First-principles data

Formula  Space group  System  Theory  Remark  Defect formation energy [eV]
SiGe7  Amm2  neutral Va_Ge (site 4 of 5), 32-atom supercell, Si-rich conditions  LDA  doubtful: it includes the strain energy of another functional's geometry  2.89
Na2Zn2O3  P21/c  neutral Va_O (6-fold site), 28-atom cell, chemical potentials of the pure elements  PBEsol+D3(BJ)  doubtful: it includes the strain energy of another functional's geometry  4.38
Si5GeN8  Pm  neutral Va_N (site 6 of 8), 28-atom cell, chemical potentials of the pure elements  PBE  doubtful  5.14
SnGeO4  P21/c  neutral Va_O (next to 1 Ge and 2 Sn), 24-atom cell, chemical potentials of the pure elements  LDA  doubtful: it includes the strain energy of another functional's geometry  4.05
NaBiF2Br2  P4mm  neutral Br_Na, in-plane strain: +2% biaxial, plane: (001), cell size: 24 atoms, μ_i = μ_i(pure element)  PBE  -  5.23
MgZn4Te5  Cm  neutral Va_Te (site 3 of 5), 30-atom cell, chemical potentials of the pure elements  PBEsol  -  2.83
Hf8N5  P-4m2  neutral Va_Hf (site 2 of 4), 26-atom supercell, Hf-rich conditions  r2SCAN  -  2.74
SnGe3  P3m1  neutral Va_Ge (next to 4 Ge), 36-atom supercell, Ge-rich conditions  PBE  -  1.07